Calculated properties

When CaF₂(111) (Fm3̄m)/BaPdS₂(010) (Cmcm) is calculated with r²SCAN+rVV10 with HSE06 band edges, the VBO (CaF₂ − BaPdS₂) is -5.23 eV and the CBO (CaF₂ − BaPdS₂) is 3.06 eV.
We ran r²SCAN+rVV10 on a Sb(0001)/ThO₂(111) stack and found that its interfacial distance is 2.99 Å.
When SrF₂(110) (Fm3̄m)/InP(110) (F4̄3m) is calculated with r²SCAN+rVV10 with HSE06 band edges, the VBO (SrF₂ − InP) is -5.02 eV and the CBO (SrF₂ − InP) is 2.67 eV. When the interface of SrF2 with InP is measured, the valence band offset is 6.4 eV (in size, (001) face, photoemission) and the conduction band offset is 3.46 eV (in size, (001) face, photoemission).
We ran r²SCAN+rVV10 with HSE06 band edges on PtCoO₂(0001) (R3̄m) on top of GdGaO₃(001) (Pnma) (remark: this method failed a lab check: a barrier's change between two metals on one substrate; 4f levels left out) and found that its Ec − EF at the interface is 3.37 eV and its EF − Ev at the interface is 2.45 eV.
We ran r²SCAN+rVV10 on a Bi(0001)/MgSiN₂(010) stack (remark: this method failed its lab check) and found that its ideal work of separation is 0.44 J/m^2, its interfacial work of adhesion (bounded above by 2γ of the metal) is 0.44 J/m^2 and its equilibrium contact angle is 65 degrees.
When Sc5Si3 on Si(110), with segregated N is calculated with r²SCAN, the interfacial energy per unit area (γ_int) is -0.06 J/m^2.
We ran r²SCAN+rVV10 on Cmcm InBr(010) on Fm-3m PbS(100) and found that its ideal work of separation is 0.36 J/m^2, its minimum interfacial distance is 3.25 Å and its potential step due to the interface dipole is 0.15 eV.
When Ge(111) contacted by PtGe is calculated with r²SCAN, the interfacial energy per unit area (γ_int) is 0.69 J/m^2.
When YSF(0001) (P6₃/mmc)/DyCl₃(001) (Cmcm) is calculated with r²SCAN+rVV10 with HSE06 band edges (remark: 4f levels left out), the VBO (YSF − DyCl₃) is 1.00 eV and the CBO (YSF − DyCl₃) is -0.25 eV.
We ran r²SCAN+rVV10 on I-42d CuGaTe2(110) on P4/nmm LaOF(100) and found that its ideal work of separation is 1.01 J/m^2, its minimum interfacial distance is 1.87 Å and its potential step due to the interface dipole is 2.52 eV.
When Si(001) contacted by IrSi, with Ge segregation is calculated with r²SCAN, the interfacial energy per unit area (γ_int) is 1.25 J/m^2.
We ran r²SCAN+rVV10 on ZnS(110) (F4̄3m) on an Y₂MoO₆(100) (C2/c) substrate and found that its ideal work of separation is 0.52 J/m^2, its minimum interfacial distance is 2.02 Å and its potential step due to the interface dipole is 0.84 eV.
When AlInN₂(100) (Pmc2₁) [wurtzite (11-20)] on a P(010) (Cmce) substrate is calculated with r²SCAN+rVV10, the ideal work of separation is 0.73 J/m^2, the minimum interfacial distance is 1.65 Å and the potential step due to the interface dipole is -0.40 eV.
We ran r²SCAN+rVV10 on P-3m1 SiTe2(01-11) on Fm-3m GeTe(100) (remark: this method failed a lab check: work of separation) and found that its ideal work of separation is 0.30 J/m^2.
We ran r²SCAN+rVV10 on Mo₂N(001) (I4₁/amd) on a ZrGe₂(010) (Cmcm) substrate and found that its ideal work of separation is 2.95 J/m^2, its minimum interfacial distance is 2.41 Å and its interfacial contact potential is -0.03 eV.
We ran dielectric-dependent PBE0 on amorphous P0.8Hf0.2O2.4 on InSb (remark: a learned potential made the glass; this method failed its lab check) and found that its theoretical band gap of the dielectric is 9.094 eV.
When Nb on GaN(10-10) is calculated with r²SCAN with HSE06 band edges (remark: this method failed its lab check), the Ec − EF at the interface is 0.54 eV and the EF − Ev at the interface is 2.61 eV. In the lab, Nb on GaN shows a Schottky barrier for electrons of 0.63 eV (n-type, ideality factor 1.5).
When CuInSe₂(110) (I4̄2d)/MgGeAs₂(110) (I4̄2d) is calculated with r²SCAN+rVV10 (remark: not checked against measurements), the VBO (CuInSe₂ − MgGeAs₂) is 0.32 eV and the CBO (CuInSe₂ − MgGeAs₂) is -0.88 eV.
When InAlP₂(001) contacted by TaMoN is calculated with r²SCAN with HSE06 band edges (remark: this method failed its lab check), the Ec − EF at the interface is 1.11 eV and the EF − Ev at the interface is 1.12 eV.
When a Pd(001)/ZnO(101̄0) stack is calculated with r²SCAN+rVV10 with HSE06 band edges, the Ec − EF at the interface is 0.65 eV. Experiment gives Pd on ZnO a Schottky barrier for electrons of 0.68 eV ((000-1) face, O-polar, ideality factor 1.2, C-V).
When LaRu₂(110) (Fd3̄m) on an YF₃(010) (Pnma) substrate is calculated with r²SCAN+rVV10, the minimum interfacial distance is 2.26 Å and the potential step due to the interface dipole is 0.29 eV.
When SrMg₂As₂(0001) (P3̄m1) on a GaAs(110) (F4̄3m) substrate is calculated with r²SCAN+rVV10, the ideal work of separation is 0.71 J/m^2, the minimum interfacial distance is 2.52 Å and the potential step due to the interface dipole is -1.23 eV.
When LaRh₂(110) (Fd3̄m) on a SiGe(110) (F4̄3m) substrate is calculated with r²SCAN+rVV10, the minimum interfacial distance is 2.31 Å and the potential step due to the interface dipole is -1.48 eV.
When Ir(111) on MgSiN2(100) (β-NaFeO2 structure) is calculated with r²SCAN+rVV10, the interfacial distance is 2.12 Å.
We ran r²SCAN on Te substituting for Si at the NiSi₂(110)/Si(110) interface (areal density 1.59 × 10¹⁴ cm⁻²) (remark: an idealized interface; this method failed its lab check) and found that its electron SBH is 0.19 eV and its p-type Schottky barrier height is 0.59 eV.
When 3C-SiC(110) contacted by Nb₃Ga is calculated with r²SCAN with HSE06 band edges (remark: this method failed its lab check), the Ec − EF at the interface is 0.16 eV and the EF − Ev at the interface is 2.06 eV.
We ran r²SCAN+rVV10 on SnO₂(100) (P4₂/mnm) on an YScO₃(001) (Pnma) substrate and found that its ideal work of separation is 3.00 J/m^2, its minimum interfacial distance is 1.98 Å and its potential step due to the interface dipole is 2.56 eV.
We ran r²SCAN+rVV10 on a Mo(110)/TiO2-terminated SrTiO₃(001) stack (remark: this method failed a lab check: a work of adhesion's change between two substrates) and found that its ideal work of separation is 2.17 J/m^2, its interfacial work of adhesion (bounded above by 2γ of the metal) is 2.17 J/m^2 and its equilibrium contact angle is 111 degrees.
We ran r²SCAN+rVV10 on PdCu₃(110) (Pm3̄m) on a NaI(110) (Fm3̄m) substrate and found that its minimum interfacial distance is 2.66 Å and its potential step due to the interface dipole is 0.82 eV.
We ran r²SCAN+rVV10 with HSE06 band edges on Fd-3m ZnCr2O4(100) on I4mm BaSrTi2O6(110) [perovskite (100)] and found that its VBO (ZnCr₂O₄ − BaSrTi₂O₆) is 0.55 eV and its CBO (ZnCr₂O₄ − BaSrTi₂O₆) is 1.50 eV.
When Mg substituting for Ga or In at the TiN(001)/In₀.₅Ga₀.₅As(001) interface (areal density 1.44 × 10¹⁴ cm⁻²) is calculated with r²SCAN (remark: an idealized interface; this method failed its lab check on Si and Ge), the segregation energy from bulk In₀.₅Ga₀.₅As is -0.49 eV.
When MoTe₂(001) (P2₁/m) on a Cu₂CdSiSe₄(110) (Pmn2₁) substrate is calculated with r²SCAN+rVV10, the minimum interfacial distance is 3.02 Å and the potential step due to the interface dipole is -0.22 eV.